First-principles data

Task: estimate the PBEsol at r2SCAN's lattice result for interstitial C in monoclinic HfO2 (P21/c) (charge +4, C1 symmetry) (remark: the structure may be metastable in r2SCAN).
Answer: mean distance from C to 4 O neighbours (for the defect's C) 1.406 Å